{"compound": "Sn3SeS2", "space_group": "P21/c, no. 14", "method": "r²SCAN", "static dielectric constant": 23.9}
{"compound": "Ac3GaN", "space_group": "Pm-3m, no. 221", "method": "r²SCAN+rVV10", "calculated density [g/cm³]": 8.69, "cohesive energy (E_coh) [eV atom⁻¹]": 4.65, "Fermi-level density of states [per eV per atom]": 0.404}
{"compound": "RhZr3Te3", "space_group": "P63/m, no. 176", "method": "r²SCAN+rVV10", "calculated band gap [eV]": 0.00}
{"compound": "WMo2Se4S2", "space_group": "P3m1, no. 156", "method": "r²SCAN+D4, averaged at 300 K", "⟨m_h*⟩ [m0]": 0.91}